When Re1 S4 Tl1 (space group I41/amd, tetragonal) is calculated with DFT-PBE, the hole effective mass (harmonic mean over directions) is 0.796 m0.

When ordered Ge1.5Si1.5N4 (space group P-6, hexagonal) (uniaxially strained by +3% along [0001]) is calculated with PBE+D3(BJ), the hole effective mass (harmonic mean over directions) is 1.152 m0.

When F4 K2 O1 Te1 (space group Cmcm, orthorhombic) is calculated with DFT-r2SCAN (remark: doubtful), the hole effective mass (harmonic mean over directions) is 6.189 m0.

We ran DFT (LDA) on ordered LiTa0.5Nb0.5O3 (space group R3, rhombohedral) (uniaxially strained by +3.6% along [0001], zero transverse strain) and found that its hole effective mass (harmonic mean over directions) is 1.978 m0, its strain energy is 10.85 meV atom⁻¹ and its uniaxial stress σ (positive in tension) is 9.236 GPa.

When ordered Mg0.5Zn0.5Br2 (space group P2/m, monoclinic) is calculated with DFT (LDA), the hole effective mass (harmonic mean over directions) is 1.093 m0.

When ordered AlP0.6Sb0.4 (space group R3m, rhombohedral) is calculated with DFT-PBEsol (remark: doubtful: the gap is so narrow that the bands may be inverted), the hole effective mass (harmonic mean over directions) is 0.249 m0.

We ran DFT-PBE on Mg1 O6 Sn5 (space group Cm, monoclinic) (uniaxially strained by +2.4% along [010], zero transverse strain) and found that its hole effective mass (harmonic mean over directions) is 1.165 m0, its strain energy is 4.658 meV atom⁻¹ and its uniaxial stress σ (positive in tension) is 3.514 GPa.

When CsPb2I5 (space group I4/mcm) is calculated with PBEsol+D3, the hole effective mass (harmonic mean over directions) is 0.862 m0.

We ran DFT-PBEsol on In3GaAl3P7 (space group R3m) and found that its hole effective mass (harmonic mean over directions) is 0.287 m0.

When In2 N7 Sc5 (space group R-3m, rhombohedral) (+1.5% (0001) biaxial strain) is calculated with DFT-r2SCAN, the hole effective mass (harmonic mean over directions) is 0.606 m0.

We ran DFT-r2SCAN on Ba2 O6 Sc1 Ta1 (space group P4/mmm, tetragonal) (remark: doubtful) and found that its hole effective mass (harmonic mean over directions) is 1.579 m0.

We ran DFT (LDA) on ordered Mg0.5Zn0.5Te (space group P3m1, trigonal) (+2.4% biaxial (0001) strain at constant perpendicular cell length) and found that its hole effective mass (harmonic mean over directions) is 0.295 m0, its strain energy is 10.87 meV atom⁻¹ and its average of the two in-plane principal stresses (tension taken as positive) is 2.266 GPa.

When CaCdS2O8 (space group Amm2) (+2.4% uniaxial strain along [100]) is calculated with DFT (LDA) (remark: doubtful), the hole effective mass (harmonic mean over directions) is 3.284 m0.

When ordered Cd0.25Zn0.75Te (space group Cm, monoclinic) is calculated with RPBE, the hole effective mass (harmonic mean over directions) is 0.180 m0.

We ran RPBE on Ge1 Hf1 O4 (space group I41/a, tetragonal) (uniaxially strained by -1.5% along [100]) and found that its hole effective mass (harmonic mean over directions) is 1.361 m0.

We ran DFT (LDA) on Cd5 S5 Se1 Zn1 (space group P2, monoclinic) (uniaxially strained by +3% along [001], zero transverse strain) and found that its hole effective mass (harmonic mean over directions) is 0.224 m0.

When O4 Ru1 (space group C2/c, monoclinic) (at 2 GPa) is calculated with rev-vdW-DF2 (remark: doubtful), the hole effective mass (harmonic mean over directions) is 2.094 m0.

When In1 O3 Sc1 (space group R3c, rhombohedral) (+1.5% (10-10) biaxial strain) is calculated with DFT-PBEsol, the hole effective mass (harmonic mean over directions) is 1.697 m0, the strain energy is 4.007 meV atom⁻¹ and the average of the two in-plane principal stresses (tension taken as positive) is 3.739 GPa.

We ran PBE+D3(BJ) on ordered Sn1.5Ge1.5N4 (space group R-3m, rhombohedral) (+2.25% (0001) biaxial strain) (remark: doubtful) and found that its hole effective mass (harmonic mean over directions) is 1.062 m0.

We ran DFT-PBE on Hf1 O6 Si2 (space group C222, orthorhombic) (remark: doubtful) and found that its hole effective mass (harmonic mean over directions) is 1.998 m0.

When Al2 Ga1 O6 Sc1 (space group R3, rhombohedral) (-2.25% biaxial (0001) strain at constant perpendicular cell length) is calculated with GLLB-SC (remark: doubtful), the hole effective mass (harmonic mean over directions) is 1.859 m0.

We ran GLLB-SC on Hf3Ge3N8 (space group C2) and found that its hole effective mass (harmonic mean over directions) is 1.040 m0.

When ordered SnS0.25Se1.75 (space group Pm, monoclinic) is calculated with rev-vdW-DF2 (remark: doubtful: the gap is so narrow that the bands may be inverted), the hole effective mass (harmonic mean over directions) is 0.447 m0.

We ran DFT-PBE on SrCaNCl (space group R3m) (remark: doubtful) and found that its hole effective mass (harmonic mean over directions) is 2.691 m0.